Crystal, Space group, Case, Theory, Remark, Result, lab value
InCdTiCl6, P312, -, vdW-DF-C09, -, max. atomic spin moment m_s 0.868 Bohr magnetons, -
Y5Ga3N8, C222, -, PET-OMat-S (machine-learned potential), -, lowest zone-center optical phonon frequency (negative if imaginary) -226.8 cm-1, -
Sc4PtCu2Ga, R-3m, -, r²SCAN, -, a 4.630 Å; c-axis length 22.73 Å; mass per unit volume 6.752 g/cm^3; average distance from each atom to its closest neighbor 2.803 Å, -
ZrSiC2, P3m1, -, HSE06@PBE, -, calculated band gap 0.92 eV, -
Nb4ZrB6, Cmmm, keeping the Nb4VB6 lattice, r²SCAN, -, average distance from each atom to its closest neighbor 2.085 Å; average Zr-site bond length (12 nearest neighbors) 2.456 Å, -
La2Sn2O5Se2, I4/mmm, -, MACE-MPA-0+D3(BJ) (machine-learned potential), -, heat of formation -2.18 eV atom⁻¹, -
Zr3MoRu2Si3, Amm2, -1% [001] uniaxial strain, r²SCAN, -, a 3.517 Å; length of lattice vector b 11.90 Å; c-axis length 6.898 Å; mass per unit volume 7.550 g/cm^3; average distance from each atom to its closest neighbor 2.580 Å; minimum first-shell distance around Si 2.441 Å, -
Mn2V3AlS8, R-3m, keeping the Mn2Cr3AlS8 lattice, r²SCAN+rVV10, -, calculated band gap 0.30 eV, -
wolframite-type GaTaO4, -, biaxially strained by +1% in the (001) plane, MACE-MPA-0+D3(BJ) (machine-learned potential), -, energy relative to the unstrained structure 2.236 meV/atom; avg. in-plane stress (+ = tension) 3.247 GPa, -
TaCo, Pmma, -, SevenNet-l3i5 (machine-learned potential), -, mean atomic volume 14.4 Å³/atom, -
ZnMn2CrO6, R3, biaxially strained by +1.5% in the (0001) plane, r²SCAN, -, mean atomic volume 9.9 Å³/atom, -
Pd3Zn, Cmmm, -, HSE, -, calculated band gap 0.00 eV, -
Ca2Au2GaSn3, Cm, under 0.5 GPa pressure, MACE-MPA-0 (machine-learned potential), -, mean atomic volume 23.7 Å³/atom, -
LuAsSb, P4/nmm, -, SevenNet-0 (machine-learned potential), -, mean atomic volume 23.7 Å³/atom, -
ordered FeIn0.125Ga0.125Al0.75, Fmmm, spin-unpolarized, r²SCAN, -, D(E) averaged from about 0.4 eV below to about 0.4 eV above E_F 1.384 states/eV per atom, -
Pd4Ag3Al, I4/mmm, -, MACE-MPA-0 (machine-learned potential), without LO-TO splitting, highest Γ-point phonon frequency 209 cm-1, -
ordered PbMg0.5Zn1.5S3, Pm, -, GGA-PBEsol, -, heat of formation -0.75 eV atom⁻¹, -
RbZnInCl6, P312, -, DFT-LDA, -, calculated minimum direct band gap 3.525 eV, -
Nb4Re, I4/m, -, PET-OMat-S (machine-learned potential), -, G_VRH 51.59 GPa; polycrystalline Young's modulus (Hill) 142.6 GPa; C11 269.9 GPa; C12 174.6 GPa; C13 153.5 GPa; C33 315.1 GPa, -
KClF6, R-3m, biaxially strained by +0.8% in the (11-20) plane, HSE, doubtful, hole conductivity effective mass (directional harmonic mean) 4.410 m₀, -
Co2PtFe8, C2/m, -, MACE-MPA-0 (machine-learned potential), without LO-TO splitting, highest Γ-point phonon frequency 266 cm-1, -
ScB2YN4, Pmm2, -, GGA-PBEsol, -, mean atomic volume 10.2 Å³/atom, -
rock-salt NaF, -, biaxially strained by -1.6% in the (001) plane, HSE06@PBE, -, calculated minimum direct band gap 8.658 eV, "unstrained NaF (NaCl structure, Fm-3m): band gap 11.6 eV"
ordered Mg0.5Zn0.375Cd0.125Se, C2, -, GGA-PBEsol, -, calculated minimum direct band gap 1.740 eV, -
Sr2SiCN4, C2/m, -, r²SCAN, -, heat of formation -0.82 eV atom⁻¹, -
B19 MoRh, -, +1.2% [100] uniaxial strain, WC, -, D(E) averaged from about 0.2 eV below to about 0.2 eV above E_F 0.790 states/eV per atom; mean magnitude of the group velocity on the Fermi surface 5.119 10⁵ m/s, -
Zr2C, P-3m1, -, MS1, doubtful: it includes the strain energy of another functional's geometry, heat of formation -0.65 eV atom⁻¹, -
BaAu4Se3, Cmcm, -, GGA-PBEsol, -, D(E) averaged from about 0.4 eV below to about 0.4 eV above E_F 0.236 states/eV per atom, -
Ti2CuAl2, R3m, +1% [0001] uniaxial strain, r²SCAN, -, mean atomic volume 15.8 Å³/atom, -
Cd3NbAu4, P4/mmm, -, PET-MAD-S 1.6 (machine-learned potential), -, bulk elastic modulus 110 GPa, -
CdAsP, C2, -, GGA-PBEsol, -, mean atomic volume 20.4 Å³/atom, -
LuCu4, I4/m, -, BEEF-vdW, -, D(E) averaged from about 0.2 eV below to about 0.2 eV above E_F 0.358 states/eV per atom, -